Simulation summary

Crystal	Symmetry	Theory	Result
orthorhombic Li-Mg compound Li3Mg13	Amm2, no. 38	DFT-r2SCAN	interband ε2 (3 eV) 2.6; interband ε2 (5 eV) 0.57
C8H9I3O2Te	P-1	DFT-HSE06	computed least direct gap 2.37 eV; computed band gap with spin-orbit coupling 2.10 eV; computed least direct gap with spin-orbit coupling 2.27 eV